Simulation summary

At the PBEsol+SOC + Landauer transport level, B at the Σ3 (112)[1-10] symmetric tilt grain boundary in fcc Ir (interstitial, 2.76 solute atoms per nm²) (remark: the same calculation in r2SCAN missed its lab check on pure metals' clean boundaries; may not be converged) shows an increase in resistance-area product over the clean boundary of -0.047 fΩ m², a RA product of 0.555 fΩ m², a mean electron reflection probability of 51.3 % and a G/A (Landauer) of 0.9249 ×10¹⁵ S/m².
At the LAK + Landauer transport level, B at the Σ3 (111)[1-10] symmetric tilt grain boundary (coherent twin) in fcc Rh (interstitial, 5.33 solute atoms per nm²) (remark: the same calculation in r2SCAN missed its lab check on pure metals' clean boundaries; the solute hardly binds there; the solute's site lies off the boundary plane; may not be converged) shows an increase in resistance-area product over the clean boundary of 0.143 fΩ m², a RA product of 0.210 fΩ m², a mean electron reflection probability of 32.0 % and a G/A (Landauer) of 1.519 ×10¹⁵ S/m².